Calculated properties

Calculations on Pb substituting for Ag in KAgSe (P4/nmm) (1 in 8) with SOGGA yield a calculated width of the largest electronic gap close to E_F of 0.656 eV and a calculated energy gap between occupied and unoccupied states of 0.000 eV. With HSE06, we obtain for Ag1 Y5 (110) (P4/mmm, no. 123) (slab thickness = 7.5 Å) (remark: doubtful: it includes the strain energy of another functional's geometry) a surface energy γ of 0.93 J m⁻². Calculations on As4 B2 Ga1 In1 (010) (P1, no. 1) (slab thickness = 3.7 Å) with r2SCAN+rVV10 (remark: doubtful: it includes the strain energy of another functional's geometry) yield a surface energy γ of 0.60 J m⁻². With rev-vdW-DF2, we obtain for Ga1 Hf2 N1 (P6_3/mmc, no. 194) a density of states within about 0.2 eV of the Fermi energy of 0.298 states/eV per atom.